| compound | symmetry | method | result |
|---|---|---|---|
| Fr3VOF5 | I4mm | r²SCAN+U | vanadium 3d occupation number per atom 2.9; occupied V 3d band centre relative to the VBM -3.27 eV; oxygen 2p occupation number per atom 4.8; occupied O 2p band centre relative to the VBM -2.94 eV; fluorine 2p occupation number per atom 5.7; occupied F 2p band centre relative to the VBM -3.98 eV |
| NiPd2Ag | P4/mmm | r2SCAN meta-GGA | nickel 3d occupation number per atom 8.7; mean energy of the filled nickel 3d states measured from the Fermi level -2.13 eV; palladium 4d occupation number per atom 9.4; mean energy of the filled palladium 4d states measured from the Fermi level -2.72 eV; silver 4d occupation number per atom 9.8; mean energy of the filled silver 4d states measured from the Fermi level -4.43 eV |
| hafnium vanadium fluoride HfVF6 | Fm-3m | r²SCAN+U | hafnium 5d occupation number per atom 1.4; occupied Hf 5d band centre relative to the VBM -7.47 eV; vanadium 3d occupation number per atom 3.3; occupied V 3d band centre relative to the VBM -0.69 eV; fluorine 2p occupation number per atom 5.6; occupied F 2p band centre relative to the VBM -6.54 eV |
| Ca-Ir-Pt-Ga compound Ca2Ir3PtGa4 | P-4m2 | r2SCAN meta-GGA | gallium 4p occupation number per atom 2.3; mean energy of the filled gallium 4p states measured from the Fermi level -3.57 eV |
| Ba-Cu-Zn compound BaCuZn2 | R3m | r2SCAN meta-GGA | barium 5p occupation number per atom 6.0; mean energy of the filled barium 5p states measured from the Fermi level -14.24 eV; copper 3d occupation number per atom 9.8; mean energy of the filled copper 3d states measured from the Fermi level -3.04 eV; zinc 3d occupation number per atom 10; mean energy of the filled zinc 3d states measured from the Fermi level -7.40 eV |
| chromium americium tantalum oxide CrAm2TaO6 | C2/m | r²SCAN+U | tantalum 5d occupation number per atom 2.5; mean energy of the filled tantalum 5d states measured from the Fermi level -7.07 eV; oxygen 2p occupation number per atom 4.9; mean energy of the filled oxygen 2p states measured from the Fermi level -6.03 eV |
| silver bismuth tin selenide AgBiSnSe4 | Imma | r²SCAN+rVV10 | silver 4d occupation number per atom 9.8; mean energy of the filled silver 4d states measured from the Fermi level -3.49 eV; bismuth 6s occupation number per atom 2.0; mean energy of the filled bismuth 6s states measured from the Fermi level -9.98 eV; bismuth 6p occupation number per atom 2.3; tin 5s occupation number per atom 1.3 |
| La-Ni-Ga compound La3NiGa3 | C2/m | r2SCAN meta-GGA | lanthanum 5d occupation number per atom 2.1; mean energy of the filled lanthanum 5d states measured from the Fermi level -1.69 eV; lanthanum 4f occupation number per atom 0.1; mean energy of the filled lanthanum 4f states measured from the Fermi level -1.10 eV; nickel 3d occupation number per atom 8.8; mean energy of the filled nickel 3d states measured from the Fermi level -1.76 eV |
| zirconium tungsten carbide Zr4WC5 | R-3m | r2SCAN meta-GGA | zirconium 4d occupation number per atom 2.8; tungsten 5d occupation number per atom 4.5; carbon 2p occupation number per atom 3.3; mean energy of the filled carbon 2p states measured from the Fermi level -3.31 eV |
| thallium lead ruthenium chloride TlPbRuCl6 | P-31c | r²SCAN+rVV10 | thallium 6s occupation number per atom 2.0; occupied Tl 6s band centre relative to the VBM -4.17 eV; thallium 6p occupation number per atom 0.8; lead 6s occupation number per atom 2.0; occupied Pb 6s band centre relative to the VBM -7.42 eV; lead 6p occupation number per atom 1.2 |
| Rb2Sc2As2O | I4/mmm | r²SCAN+rVV10 | arsenic 4p occupation number per atom 4.4; occupied As 4p band centre relative to the VBM -1.48 eV; oxygen 2p occupation number per atom 5.0; occupied O 2p band centre relative to the VBM -4.64 eV |
| potassium rhodium iridium sulfide K4RhIr3S8 | R-3m | r2SCAN meta-GGA | potassium 3p occupation number per atom 6.0; occupied K 3p band centre relative to the VBM -14.49 eV; rhodium 4d occupation number per atom 7.9; occupied Rh 4d band centre relative to the VBM -2.52 eV; iridium 5d occupation number per atom 7.6; occupied Ir 5d band centre relative to the VBM -2.59 eV |
| PdSe2Cl6 | C2/c | r²SCAN+rVV10 | palladium 4d occupation number per atom 8.9; occupied Pd 4d band centre relative to the VBM -1.78 eV; selenium 4p occupation number per atom 3.4; chlorine 3p occupation number per atom 5.2; occupied Cl 3p band centre relative to the VBM -2.57 eV |
| Sc-Fe-Co compound Sc2Fe3Co | R-3m | r2SCAN meta-GGA | scandium 3d occupation number per atom 2.0; mean energy of the filled scandium 3d states measured from the Fermi level -1.81 eV; iron 3d occupation number per atom 6.8; mean energy of the filled iron 3d states measured from the Fermi level -2.51 eV; cobalt 3d occupation number per atom 7.8; mean energy of the filled cobalt 3d states measured from the Fermi level -2.42 eV |
| Mn-Zn-Ga compound MnZn6Ga | Amm2 | r2SCAN meta-GGA | gallium 4p occupation number per atom 3.4; mean energy of the filled gallium 4p states measured from the Fermi level -4.03 eV |
| lead yttrium copper oxide PbYCuO3 | Cmcm | r2SCAN meta-GGA | copper 3d occupation number per atom 9.5; occupied Cu 3d band centre relative to the VBM -1.52 eV; oxygen 2p occupation number per atom 5.0; occupied O 2p band centre relative to the VBM -3.09 eV |
| Sc3AlO | Cmcm | r2SCAN meta-GGA | scandium 3d occupation number per atom 1.8; mean energy of the filled scandium 3d states measured from the Fermi level -1.68 eV; aluminum 3p occupation number per atom 2.7; mean energy of the filled aluminum 3p states measured from the Fermi level -1.87 eV; oxygen 2p occupation number per atom 5.0; mean energy of the filled oxygen 2p states measured from the Fermi level -6.44 eV |
| scandium niobium rhodium boride Sc2NbRh5B2 | P4/mbm | r2SCAN meta-GGA | boron 2p occupation number per atom 2.5; mean energy of the filled boron 2p states measured from the Fermi level -4.63 eV |
| C16H16ClNO3S | P2_1 | r²SCAN+rVV10 | nitrogen 2p occupation number per atom 3.4; occupied N 2p band centre relative to the VBM -3.60 eV; sulfur 3p occupation number per atom 4.0; occupied S 3p band centre relative to the VBM -2.42 eV; chlorine 3p occupation number per atom 5.1; occupied Cl 3p band centre relative to the VBM -3.13 eV |
| Ag-Au-Bi compound Ag14AuBi | Amm2 | r2SCAN meta-GGA | silver 4d occupation number per atom 9.9; mean energy of the filled silver 4d states measured from the Fermi level -4.72 eV; gold 5d occupation number per atom 9.7; mean energy of the filled gold 5d states measured from the Fermi level -4.49 eV; bismuth 6s occupation number per atom 1.9; mean energy of the filled bismuth 6s states measured from the Fermi level -11.22 eV |
| Ti-Rh-Pt-Ga compound TiRhPtGa | I-4m2 | r2SCAN meta-GGA | gallium 4s occupation number per atom 1.2; mean energy of the filled gallium 4s states measured from the Fermi level -7.85 eV; gallium 4p occupation number per atom 2.5; mean energy of the filled gallium 4p states measured from the Fermi level -4.27 eV |
| V-W-Al compound V2WAl | Ama2 | r2SCAN meta-GGA | vanadium 3d occupation number per atom 3.9; mean energy of the filled vanadium 3d states measured from the Fermi level -1.49 eV; tungsten 5d occupation number per atom 5.2; mean energy of the filled tungsten 5d states measured from the Fermi level -2.22 eV; aluminum 3p occupation number per atom 2.5; mean energy of the filled aluminum 3p states measured from the Fermi level -2.84 eV |
| scandium titanium germanide Sc2Ti3Ge4 | P2_1/c | r2SCAN meta-GGA | scandium 3d occupation number per atom 1.9; mean energy of the filled scandium 3d states measured from the Fermi level -1.89 eV; titanium 3d occupation number per atom 2.9; mean energy of the filled titanium 3d states measured from the Fermi level -1.64 eV; germanium 4s occupation number per atom 1.4; mean energy of the filled germanium 4s states measured from the Fermi level -8.97 eV |
| Ni3Cu2Ga8 | Cmmm | r2SCAN meta-GGA | nickel 3d occupation number per atom 8.9; mean energy of the filled nickel 3d states measured from the Fermi level -2.30 eV; copper 3d occupation number per atom 9.6; mean energy of the filled copper 3d states measured from the Fermi level -4.15 eV; gallium 4s occupation number per atom 1.1; mean energy of the filled gallium 4s states measured from the Fermi level -6.99 eV |